DFT results

rhombohedral UAu2Sn (#166) | MACE-MPA-0 (machine-learned potential) | E_form: -0.22 eV atom⁻¹